Simulation summary

Q: What does HSE06 give for Be₃Ba₃As₂PH₃ (R3)?
A: The computed band gap is 2.13 eV.

Q: What does PET-OMat-S (machine-learned potential) give for Zr₃N₂ (R3m) (remark: doubtful: the cell is unstable against strain in DFT)?
A: The C44 is 33.04 GPa, the ν (Hill average) is 0.343, the aggregate compressional wave velocity V_P is 5.951 km s⁻¹, the polycrystalline transverse sound velocity is 2.912 km s⁻¹ and the θ_D from the mean sound velocity is 397.8 K.

Q: What does HSE06 give for a (1 1 0)-oriented surface of ZnO (I4/m) (slab thickness = 11.6 Å)?
A: The computed band gap is 3.04 eV.
In the lab, bulk ZnO (phase not stated) shows a band gap of 3.37 eV (bulk literature value).

Task: estimate the PBEsol result for a (100) film of YPdAs (about 14 Å thick (on the ordered crystal's own axes), with Tb for the outermost Y).
Answer: WF 2.36 eV

Task: estimate the OFR2 result for the V_Ir× defect (next to 8 Ir and 5 Si) in CoIr₃Si₂ (Pmc2₁) (vs. pure elements, 24 atoms/cell) (remark: doubtful: it includes the strain energy of another functional's geometry).
Answer: formation enthalpy 1.01 eV

Task: estimate the PBEsol result for SnMgPAs (Cc).
Answer: wavenumber of the lowest-lying optical phonon at the Brillouin zone centre (negative if imaginary) 65.45 cm-1

Q: What does PBEsol give for a neutral Y-on-Rh antisite (site 2 of 3) in La2YRh4Sb3 (P-4m2) (30-atom cell)?
A: The electronic density of states near the Fermi level (within about 0.4 eV) is 0.609 states/eV per atom.

Task: estimate the PBEsol result for the Cuᵢ× defect in NiCuSrF₆ (C2) (supercell size: 27 atoms).
Answer: net μ_spin per cell 8 μ_B and largest on-site spin moment 1.672 μ_B

Q: What does r2SCAN+rVV10 give for the Sr_La defect in LaSbP₂ (Cm) (1 of 9 replaced)?
A: The computed highest occupied to lowest unoccupied eigenvalue gap is 0.000 eV.

Q: What does MACE-MPA-0 (machine-learned potential) give for ZnBe₂Te₃ (Cc)?
A: The volume is 25.2 Å^3/atom.

Q: What does PET-OMat-S (machine-learned potential) give for the Sb_Si defect in Y₅Si₃ (P6₃/mcm) (1 of 12 replaced)?
A: The substitution energy E_sub is -0.59 eV.

Task: estimate the HSE06+D3 result for an isolated sheet of ordered Hf₀.₂₅Zr₀.₅Ti₀.₂₅S₂ (P2) (2 monolayers).
Answer: computed minimum vertical band gap 1.606 eV